First-principles data

Q: What does RPBE on rescaled r2SCAN geometries give for F bound to the Ta vacancy in Ta$_{2}$C in No. 164 (F next to 3 Ta, including the vacancy's formation, F taken from HF with release of H2, removed Ta referred to the pure element) (remark: not checked against measurements)?
A: The solution energy (without zero-point energy) is 4.63 eV and the solution energy (with zero-point energy from r2SCAN) is 4.58 eV.

Q: What does RPBE give for Rh at the bcc-Mo Σ17 (530)[001] symmetric tilt grain boundary (one solute atom per 0.87 nm²) (remark: the same calculation in r2SCAN missed its lab check)?
A: The segregation energy from a substitutional site in bulk Mo (negative if bound) (most stable site) is -1.23 eV.

Q: What does LAK on r2SCAN geometries give for a Ga atom (bonded to 5 O; to 4 O without the defect; 2.55 Å from the defect) at an O vacancy holding two H (charge 0; as two H on metals; the missing O was bonded to 1 In, 1 Ga and 1 Zn; nearest metals Ga at 1.7 Å, Zn at 2.1 Å, In at 2.2 Å, Zn at 3.4 Å and Ga at 3.5 Å) in a-In–Ga–Zn–O with cation ratio In:Ga:Zn = 2:1:2 (remark: such values missed their lab check; a learned potential made the glass)?
A: The quadrupole coupling C_Q of ⁷¹Ga is 4.7 MHz.

Q: What does r2SCAN+rVV10 give for the reaction O-BCl2* + N2H4 → O-BCl(NHNH2)* + HCl (co-reactant's ligand exchange; following O-H* + BCl3 → O-BCl2* + HCl; the grafted B is bonded to one O of the surface) on (101) face of α-cristobalite (SiO$_{2}$) bearing 4.9 single silanols (≡Si–OH) per square nanometre (1.63 nm² cell) (remark: not checked against measurements)?
A: The adsorption energy before reaction (negative if bound) is -1.77 eV, the reaction energy (from the separated reactants to the separated products) is -0.34 eV and the reaction energy (from the separated reactants to the separated products, at the best site found) is -0.75 eV.

Task: estimate the rev-vdW-DF2 result for one Fe atom adsorbed on bare β-Mo$_{2}$N-type tetragonal W$_{2}$N(001) (remark: the same calculation in r2SCAN+rVV10 missed its lab check on metal adatoms; the adatom is metastable, as it's lower once it enters or rearranges the surface; the surface is metastable, as it has a lower form).
Answer: adsorption energy from the free atom (negative if bound) -4.285 eV

Q: What does harmonic transition-state theory on RPBE//rev-vdW-DF2 give for the reaction Ti(CH3)2(Cp)* → Ti(CH3)2* + (Cp)* on N/Ti-terminated TiN(100) (remark: the saddle has no imaginary mode on a rigid slab)?
A: The log10 of the forward rate constant in s⁻¹ (200 °C) is -4.5, the log10 of the forward rate constant in s⁻¹ (300 °C) is -1.3, the log10 of the forward rate constant in s⁻¹ (400 °C) is 1.1 and the log10 of the backward rate constant in s⁻¹ (300 °C, per site at unit coverages) is 8.4.

Task: estimate the r2SCAN ΔSCF on r2SCAN+rVV10 geometries result for a C atom (in CH3AlCl; bonded to 3 H and Al) of the adsorbed product of the step O-H* + AlMe2Cl → O-AlMeCl* + CH4 on amorphous Ta$_{2}$O$_{5}$ with a surface OH density of 4.7 nm⁻² (coverage 0.79 per nm²) (remark: not checked against measurements; one small patch, and a learned potential made the glass; the surface is metastable, as it has a lower form; the product may have lower forms).
Answer: core-level C 1s binding-energy shift (relative to C bonded to 3 H and Al in gaseous AlMe2Cl) -2.34 eV, initial-state part of the C 1s shift (relative to C bonded to 3 H and Al in gaseous AlMe2Cl) -1.47 eV and final-state (screening) part of the C 1s shift (relative to C bonded to 3 H and Al in gaseous AlMe2Cl) -0.87 eV

Task: estimate the RPBE//r2SCAN+rVV10 result for the reaction La(acnac)3* → La vacancy + La(acnac)3(g) (acnac = 4-iminopent-2-en-2-olate) at a top La atom (originally bonded to 9 F) on LaF$_{3}$ surface with (0001) orientation (1.33 nm² cell) (remark: not checked against measurements; a state may be metastable; crowded by its periodic images).
Answer: desorption energy of the etch product -0.89 eV

Q: What does PBEsol on r2SCAN+rVV10 geometries give for a wurtzite Al$_{0.67}$Sc$_{0.33}$N(0001) film sandwiched between Ti-terminated TiN(111) electrodes under short-circuit conditions (8 cation planes thick, ordered alloy with zigzag chains of the rarer cation, rock-salt TiN strained to fit the film, single domain, with Ga in place of all the outermost cations at its top interface, at the top electrode) (remark: the same calculation in r2SCAN+rVV10 missed its lab check; the electrode is strained by up to 5.6%; an interface reacted; carriers spilled into the film in r2SCAN+rVV10, so barriers and fields reflect a pinned band edge, not the interface; includes any change in the interface's bonding)?
A: The change in the electron barrier on polarization switching (pointing away from the electrode minus toward it) is -1.17 eV.

Task: estimate the DFT-PBEsol result for W substituting for Al at the RuAl(110)/Ta-terminated WC-type TaN(0001) coincidence interface (one solute atom per 1.51 nm², matched at 6:10 surface cells, rotated by 24.7°, TaN strained by 1.6% and -0.5%) (remark: not checked against measurements; an idealized interface, with no sites tried inside the TaN).
Answer: segregation energy from a substitutional site in bulk RuAl (negative if bound) (most stable site) 0.11 eV

Q: What does r2SCAN+rVV10//rev-vdW-DF2 give for AlH3(N(CH3)3) adsorbed on Ru(0001) precovered with 3.1 Me-amd per nm² (1.59 nm² cell, Me-amd: N,N'-dimethylacetamidinate) (remark: the same calculation in rev-vdW-DF2 missed its lab check on clean surfaces)?
A: The adsorption energy (negative if bound) is -2.88 eV.

Task: estimate the r2SCAN+rVV10 result for an N atom (in C6H19N3OTa; bonded to 2 C and Ta; accepting an H bond from O; one of 2 alike) of the adsorbed product of the step O-Ta(NMe2)4* + H2O → O-Ta(NMe2)3(OH)* + HNMe2 (earlier: Ta(NMe2)5 binds at O-H and loses NMe2 as HNMe2) on hydroxylated (0001) surface of hexagonal La$_{2}$O$_{3}$ with 10.0 OH groups per nm² (coverage 0.83 per nm²) (remark: one of several forms of this termination; the surface is metastable, as it has a lower form; the product may have lower forms).
Answer: bond length N-C 1.45 Å, bond length N-Ta 2.06 Å, hydrogen-bond length from H to its acceptor (accepted from O) 1.93 Å and height above the adsorbate-free surface's top heavy atom 2.3 Å

Task: estimate the r2SCAN+rVV10 on r2SCAN geometries result for interstitially incorporated Mo in amorphous Ga$_{2}$O$_{3}$ (mean over cells' lowest sites) (remark: not checked against measurements; a learned potential made the glass; charge or spin leaves the guest in some cells).
Answer: transition level above valence band (+5/+4) 1.08 eV and transition level above valence band (+4/+3) 1.47 eV

Q: What does LC-ωPBE-D3(BJ)/SMD//B3LYP-D4 with no outer waters give for the aqueous equilibrium [Ru(C2O4)(H2O)4] + C2O4²⁻ ⇌ [Ru(C2O4)2(H2O)2]²⁻ + 2 H2O (ligand, in any protonation state: oxalate) (remark: the same calculation in ωB97M-V/SMD missed its lab check; the method's mean absolute error on like measurements is 10.4 log units)?
A: The log10 of the binding constant at 25 °C is 10.7.

Q: What does PBEsol on HSE06 geometries give for N on B's site in h-BN in P63/mmc (at the measured lattice, charge +1, spin 1/2, about D3h symmetry, nucleus: N with 3 B at 1.42 to 1.46 Å, 2.89 Å from the atom with the most spin, mean of 3 alike)?
A: The isotropic ¹⁴N hyperfine coupling a is 0.47 MHz, the axial ¹⁴N hyperfine coupling b (A∥ = a + 2b) is 1.55 MHz, the quadrupole coupling eQVzz/h of ¹⁴N is 0.05 MHz and the net spin on the atom (in its Voronoi cell) is 0.029 electrons.

Task: estimate the rev-vdW-DF2 result for loss of one H atom from adsorbed CH$_{2}$CHCHCH to the surface, forming CHCHCHCH* and H*, on Al-terminated Ni$_{2}$Al$_{3}$(10-11).
Answer: C-H distance in the transition state (breaking bond) 1.91 Å, magnitude of the transition state's imaginary frequency (rigid slab) 596 cm-1, net Bader charge on the adsorbate in the transition state -2.30 e and zero-point correction to the forward barrier -0.15 eV